Compound  Symmetry  Case  Theory  Paramagnetic gap from DMFT on the frontier bands [eV]  Long-lived local moment along one axis from paramagnetic DMFT on the frontier bands [Bohr magnetons]  Single-axis instantaneous local moment (frontier-band DMFT) [Bohr magnetons]
SrTcO3  Pm-3m  kelvin: 600  PBEsol+DMFT on the frontier bands at 600 K, paramagnetic  1.6  2.9  2.9